ZrMoN2 (space group No. 187), +0.5% biaxial strain in the (0001) plane / PBEsol / strain perpendicular to the (0001) plane: -0.521 %
Mg2ZnO3 (space group No. 164), +1.6% uniaxial strain along [0001] / PBEsol / lowest optical phonon frequency at Γ (imaginary shown as negative): 130.8 cm-1 / one-third of the trace of the high-frequency dielectric tensor: 3.815 / polarization-averaged long-wavelength refractive index: 1.953 / optical birefringence (extraordinary minus ordinary): -0.010